Rb2U3PuO12 in R-3m by r²SCAN => formation energy -3.12 eV per atom
Bi1 Nb1 Ni1 Se3 in P2<sub>1</sub>/m, No. 11 by r²SCAN => formation energy -0.56 eV per atom
C<sub>9</sub>H<sub>12</sub>ClN<sub>3</sub>O<sub>3</sub>Zn in P-1, No. 2 by r2SCAN+rVV10 => formation energy -0.37 eV per atom
Al1 Co1 Rh2 in P4/mmm, No. 123 by r²SCAN => formation energy -0.55 eV per atom
Mn1 Ni6 Zn2 in Fmmm, No. 69 by r²SCAN => formation energy -0.13 eV per atom
Ba3 Br4 Eu1 F4 in P4mm, No. 99 by r2SCAN+rVV10 => formation energy -3.43 eV per atom
Cu1 Ge4 Sr2 Zn3 in P-4m2, No. 115 by r²SCAN => formation energy -0.40 eV per atom
Al1 Mn1 Zr1 in Imma, No. 74 by r²SCAN => formation energy -0.42 eV per atom
Al1 Cu3 La4 in Pmm2, No. 25 by r²SCAN => formation energy -0.18 eV per atom
Ag1 Ge1 Sc1 in P-62m, No. 189 by r²SCAN => formation energy -0.60 eV per atom
Ga9 La2 Ru3 in Cmcm, No. 63 by r²SCAN => formation energy -0.56 eV per atom
Bi2 La5 Ru1 in Pnma, No. 62 by r2SCAN+rVV10 => formation energy -0.83 eV per atom
LaInBr4 in R-3m by r2SCAN+rVV10 => formation energy -1.70 eV per atom
Ni2InP in Pmmn by r²SCAN => formation energy -0.42 eV per atom
Ge3 Hf3 Ti2 in P6<sub>3</sub>/mcm, No. 193 by r²SCAN => formation energy -0.81 eV per atom
Cs2 I6 Mg1 Sr1 in Fm-3m, No. 225 by r2SCAN+rVV10 => formation energy -1.65 eV per atom
CoGa2Al6 in P-62m by r²SCAN => formation energy -0.12 eV per atom
Nb1 Ni4 P4 V4 in I4/m, No. 87 by r²SCAN => formation energy -0.79 eV per atom
In3 Rh4 Ti1 in I4/mmm, No. 139 by r²SCAN => formation energy -0.64 eV per atom
Ag6 Ba1 In4 in P-6, No. 174 by r²SCAN => formation energy -0.19 eV per atom
Pt1 Rh3 Sn1 in P-1, No. 2 by r²SCAN => formation energy -0.21 eV per atom
Ir1 Mo2 Rh5 in Amm2, No. 38 by r²SCAN => formation energy -0.28 eV per atom
Cu1 Nb2 Te4 in Pm, No. 6 by r²SCAN => formation energy -0.45 eV per atom
CePuMg2Hg4 in R-3m by r²SCAN => formation energy -0.44 eV per atom
ScTi2TaN4 in P2/m by r²SCAN => formation energy -1.80 eV per atom
Fe1 K1 Se3 Zr1 in P2<sub>1</sub>/m, No. 11 by r2SCAN+rVV10 => formation energy -1.26 eV per atom
Tl3CeU2Se6 in C2/m by r2SCAN+rVV10 => formation energy -1.32 eV per atom
Mn1 Nb1 O6 Sr2 in Pnma, No. 62 by r2SCAN+U => formation energy -3.02 eV per atom
C<sub>6</sub>H<sub>10</sub>N<sub>8</sub>S<sub>2</sub> in C2/c, No. 15 by r2SCAN+rVV10 => formation energy 0.07 eV per atom
WFe4Pt5 in P4/mmm by r²SCAN => formation energy -0.31 eV per atom
Fe1 K1 Mn3 O8 in Cm, No. 8 by r2SCAN+U => formation energy -1.91 eV per atom
Br6 Mn1 Na1 Tl1 in P312, No. 149 by r2SCAN+U+rVV10 => formation energy -1.01 eV per atom